When an O atom (bonded to 2 Ga and 1 Zn at 1.84 to 1.97 Å) (the higher in coupling of 2 such) in gallium zinc oxide (amorphous, 1 Ga per 1 Zn) (undefected host, quenched structure no. 5) is calculated with r²SCAN with semicore states (remark: such values missed their lab check; a learned potential made the glass), the C_Q(¹⁷O) is 4.90 MHz.
We ran r²SCAN+rVV10 on the reaction HBr(g) → HBr(surface, split or whole) on initially bare β-Si3N4(10-10), after adsorbing 0.8 HBr per nm² (1.32 nm² cell) (remark: not checked against measurements; a rebuilt layer, which a real surface needn't reach) and found that its average reaction energy from zero to this coverage is -4.20 eV.
When the recoil ejection of H from the surface of aminated monoclinic HfO2(001) with 3.8 bridging NH2 and 3.8 bridging OH per nm² (outermost H atom with 1 H-N bond to the surface, recoil along the outward surface normal, 1.06 nm² cell, 0 K) is calculated with DFT-r2SCAN (remark: on a coarse k-mesh that may miss the band edges), the theoretical pre-recoil slab bandgap is 4.31 eV.
When an O atom (bonded to 1 In and 3 Zn; 3.77 Å from the defect) at interstitial H (charge -1; as a hydroxyl; nearest metals In at 2.4 Å, In at 2.5 Å, Zn at 2.6 Å, Zn at 2.8 Å and In at 3.0 Å) in indium zinc oxide (amorphous, 1 In per 3 Zn) is calculated with HSE06 on r²SCAN geometries (remark: such values missed their lab check; a learned potential made the glass; it may ionize in a larger cell; metals trap two of the electrons, and in HSE06 such forms are almost never as stable as charge +1), the C_Q(¹⁷O) is -3.81 MHz.
When rock salt Al0.75Sc0.25N with P on 4.17% of the anion sites (zero pressure, one Al36Sc12P2N46 SQS) is calculated with r²SCAN+rVV10 (remark: this method missed its lab check), the energy relative to the wurtzite phase is 244.8 meV per formula unit.
We ran RPBE//rev-vdW-DF2 on the reaction Ni(acac)2* → Ni(CH3C(O)CHC(CH2)O)(acac)* + H* on Ni/Si-terminated NiSi(111) precovered with 7.8 Ni per nm² (1.54 nm² cell, acac: acetylacetonate) and found that its activation energy from the adsorbed reactant is 1.22 eV and its apparent activation energy relative to the gas-phase reactant is 0.97 eV.
We ran HSE06 ΔSCF on r²SCAN+rVV10 geometries on a C atom (bonded to H, N and 2 C; C-N 1.47 Å, C-C 1.54 Å) of intact adsorbed SiH3(NiPr2) on ZrO2(-111) (monoclinic, hydroxylated, bridging OH at 4.5 nm⁻²) (0.75 nm⁻² coverage) (remark: not checked against measurements; a bond of the surface opens) and found that its core-level C 1s binding-energy shift (relative to C bonded to H, N and 2 C in gaseous SiH3(NiPr2), 1.47, 1.53 and 1.53 Å from its heavy neighbours) is -1.35 eV.
When an O atom (bonded to C; O-C 1.14 Å; one of 5 alike) of intact adsorbed dicobalt hexacarbonyl tert-butylacetylene on pristine p(2×2)-reconstructed Ge(100) with buckled dimers (0.78 nm⁻² coverage) is calculated with PBEsol ΔSCF on r²SCAN+rVV10 geometries (remark: its lab check passed, but had no case like this; partly dissociated, with a bond stretched by over 18%; less sure, as electrons probably drifted into a level that the hole pulls down), the EB(O 1s) (adsorbate-free surface E_vac = 0, calibrated to one experimental line) is 538.20 eV.
We ran r²SCAN+rVV10 on ZrCl4 on hydroxylated MgO(111) with a bridging-OH density of 13.1 per nm² (adsorbed without dissociation, 1.09/nm²) and found that its shortest adsorbate–surface Zr–O distance is 2.24 Å, its shortest donor-H-to-acceptor distance in O-H···Cl hydrogen bonds from the surface is 2.06 Å and its maximum change in Zr–Cl bond length upon adsorption is 0.204 Å.
When the reaction Al(N(CH3)2)(C2H5)2* → Al(C2H5)2* + N(CH3)2* on Al-terminated D023-ZrAl3(110) is calculated with harmonic transition-state theory on RPBE//rev-vdW-DF2 (remark: a stray imaginary mode, so a lower structure may lie near; a reactant or product has no intact minimum; further bonds break past the saddle), the 200 °C forward rate constant, log10(k/s⁻¹) is 8.9, the 300 °C forward rate constant, log10(k/s⁻¹) is 9.8, the 400 °C forward rate constant, log10(k/s⁻¹) is 10.4 and the log10 of the reaction probability per incident gas molecule at 300 °C is -4.9.
We ran DFT-r2SCAN on a Zn atom (bonded to 4 O; 3.32 Å from the defect) at an O vacancy holding one H (charge -1; as H on metal; the missing O was bonded to 1 In and 2 Zn; nearest metals Zn at 1.6 Å, Zn at 1.8 Å, In at 1.8 Å, Zn at 2.8 Å and In at 2.9 Å) in amorphous In-Ga-Zn oxide (In:Ga:Zn = 1:1:4) (remark: not checked against measurements; a learned potential made the glass; metals trap two of the electrons, and in HSE06 such forms are almost never as stable as charge +1; without the cell's charged background, about 0.2 eV higher per unit of positive charge; with the core hole its sign may differ) and found that its initial-state Zn 1s core-level binding energy shift relative to the Zn average in the defect-free film is -0.43 eV and its change in the atom's initial-state Zn 1s binding energy on introducing the defect is 0.04 eV.
When a defect pair of a Mg substitutional on Al and an Y substitutional on Al in corundum (aluminum oxide) (charge 0, spin 1/2, about C1 symmetry, nucleus: O with 2 Al at 1.85 to 1.92 Å, 1 Mg at 2.00 Å and 1 Y at 2.11 Å, 2.22 Å from the atom with the most spin) is calculated with r²SCAN on HSE06 geometries (remark: in a test radical the isotropic part was over 25% off the all-electron value), the ¹⁷O isotropic hyperfine coupling constant is -67.7 MHz and the anisotropic ¹⁷O hyperfine coupling constant b (A∥ = a + 2b) is -48.1 MHz.
We ran RPBE//rev-vdW-DF2 on H elimination from adsorbed SiH2I2 to adsorbed SiHI2 on Si-terminated PtSi(011) (lattice axes b < a < c) carrying 6.3 Cl/nm² (1.58 nm² surface supercell) (remark: not checked against measurements; the surface itself rearranges) and found that its ΔrE for separately adsorbed species is 1.59 eV.
When the gas-phase abstraction by NH2 from Pt(acetylacetonate)2, giving Pt(CH3C(O)CHC(CH2)O)(acetylacetonate) + NH3 (acac: acetylacetonate) is calculated with ωB97M-V//ωB97X-D3(BJ), the κ_Eckart (highest TS, 100 °C) is 8.2, the κ_Eckart (highest TS, 200 °C) is 3.6, the κ_Eckart (highest TS, 300 °C) is 2.4 and the κ_Eckart (highest TS, 400 °C) is 1.9.
We ran r²SCAN on r²SCAN+rVV10 geometries on an O atom (in C2HF3O2; bonded to C, and to Si of the surface) of reacted CF3COOH (inserted into a surface Si-N bond) on NH2-, OH- and NH-terminated amorphous Si2N2O (1.7, 3.4 and 3.4 per nm², respectively) (0.85 nm⁻² coverage) (remark: one small patch, and a learned potential made the glass; the surface is metastable, as it has a lower form; other products may be lower) and found that its Q_Bader of O (ground state) is -1.39 e, its final-state Bader charge of O, including the core-hole charge is -0.79 e and its adsorbate Bader electron gain in the core-hole state (overstates charge transfer) is 0.32.
When an In atom (bonded to 4 O; to 5 O without the defect; 2.69 Å from the defect) at an O vacancy holding one H (charge +1; as H on metal; the missing O was bonded to 2 In, 1 Ga and 1 Zn; nearest metals Ga at 1.9 Å, In at 2.3 Å, Zn at 2.5 Å, In at 2.7 Å and In at 3.9 Å) in amorphous mixed oxide of indium, gallium and zinc in the atomic proportions 4:1:1 is calculated with DFT-r2SCAN (remark: such values missed their lab check, which had only other elements; a learned potential made the glass), the ¹¹⁵In quadrupolar coupling constant C_Q is 278 MHz and the quadrupolar asymmetry parameter ηQ is 0.73.
When a surface Ti atom (bonded to H and 9 Ti; 0.1 Å below the adsorbate-free surface's top heavy atom; one of 2 alike) beside reacted SiMe3Cl (split into C3H7Si (on Ti), 2 × H (on Ti) and Cl (on Ti)) on bare Ti(0001) (coverage 0.84 per nm²) is calculated with PBEsol ΔSCF on r²SCAN+rVV10 geometries (remark: its lab check passed, but had no case like this; other products may be lower), the EB(Ti 2p3/2) (EF = 0, calibrated to one experimental line) is 453.60 eV and the Ti 2p3/2 binding energy shift relative to the substrate peak is -0.13 eV.
When the gas-phase dissociative electron attachment e⁻ + InCl(NMe3) → In(NMe3)⁻ (as loosely held pieces) + Cl is calculated with B2GP-PLYP-D3(BJ)//ωB97X-D3(BJ) (remark: not checked against measurements; another form is lower in this method), the 0 K thermochemical limit for the reaction is 4.67 eV.
When t-Hf0.5Zr0.5O2:Ba (P42/nmc) with 3.12% Ba on the cation sublattice and 1.56% charge-compensating V_O on the O sublattice (lattice-matched to the polar phase's (001) plane under +1% biaxial strain, own minimum-energy orientation, cation disorder from a single Zr16Hf15BaO63 SQS) is calculated with DFT-PBEsol (remark: the same calculation in r2SCAN+rVV10 missed its lab check; the tetragonal cell is distorted, and is tetragonal only on average), the energy relative to the polar orthorhombic Pca2_1 film is 54.4 meV per formula unit.
When vacancy-assisted Fe migration in Al1 Ir1 (Pm-3m) (occupying the Al lattice site, associated with a missing Al atom) is calculated with RPBE on r²SCAN geometries (remark: not checked against measurements; activation energies built on it missed their lab check), the 3D migration barrier is 2.52 eV and the E_saddle,max (solute hops) − E_min (solute–vacancy pair) is 2.52 eV.
When Mn on the Ru site at the coincidence interface between RuAl(110) and Ta-terminated TaN(0001) in the WC structure (one impurity atom per 1.51 nm², near-coincidence match of 6:10 surface cells, in-plane rotation 24.7°, misfit accommodated by straining TaN 1.6% and -0.5%) is calculated with DFT-PBEsol (remark: not checked against measurements; an idealized interface, with no sites tried inside the TaN), the impurity segregation energy at the most favourable site with respect to a substitutional lattice site in bulk RuAl (negative = exothermic) is 0.07 eV.
We ran optB88-vdW//rev-vdW-DF2 on the reaction Ir(acac)3* + O* → Ir(CH3C(O)CC(CH3)O)(acac)2* + OH* on Ir(211) precovered with 5.5 O per nm² (1.82 nm² cell, acac: acetylacetonate) (remark: the same calculation in rev-vdW-DF2 missed its lab check on clean surfaces' barriers; the layer rearranges into a higher form than its reference, and a lower one may exist; the search may have missed a lower arrangement of the layer) and found that its activation energy relative to the separately adsorbed reactants is 1.01 eV.
We ran HSE06 on r²SCAN geometries on an O atom (bonded to 4 In; 3.21 Å from the defect) at an O vacancy holding two H (charge +2; as one H on metal and a hydroxyl; the missing O was bonded to 3 In; nearest metals In at 1.9 Å, In at 2.2 Å, In at 2.7 Å, In at 3.1 Å and In at 3.3 Å) in amorphous In-Zn oxide (In:Zn = 5:1) (remark: such values missed their lab check; a learned potential made the glass; the sign means little, as η is near 1) and found that its C_Q(¹⁷O) is -2.72 MHz.
We ran DFT-PBEsol on vacancy-compensated Y-doped HfO2 in the antipolar Pbca structure, 6.25% Y on cation sites, 1.56% V_O on O sites (lattice-matched to the polar phase's (001) plane under +2% biaxial strain, own minimum-energy orientation, cation disorder from a single Hf30Y2O63 SQS) (remark: not checked against measurements) and found that its energy relative to the polar orthorhombic Pca2_1 film is -19.3 meV per formula unit.